Calculated properties

* m-ZrO<sub>2</sub>, magnesium–vacancy complex (Mg<sub>Zr</sub>–Vac<sub>O</sub>), charge +1, spin 1/2, on the O site with 3 Zr at a mean 2.09 Å, about C1 symmetry, nucleus: Zr with 7 O at 2.03 to 2.27 Å, 2.21 Å from the atom with the most spin: PBEsol on HSE06 geometries (remark: this charge is never the stable one) e²qQ/h (⁹¹Zr) 18.5 MHz, N↑ − N↓ in the atom's Voronoi cell -0.011 electrons
* ordered Hf<sub>0.5</sub>Zr<sub>0.5</sub>O<sub>2</sub> (space group #7), fluorine–lanthanum complex (F<sub>O</sub>–La<sub>Hf</sub>), polar orthorhombic phase, Hf and Zr in alternate (001) planes, charge -1, spin 1/2, on the O site with 1 Hf and 2 Zr at a mean 2.11 Å, about C1 symmetry, nucleus: Zr with 7 O at 2.07 to 2.21 Å, 3.31 Å from the atom with the most spin: r²SCAN on HSE06 geometries (remark: not checked against measurements) e²qQ/h (⁹¹Zr) 12.5 MHz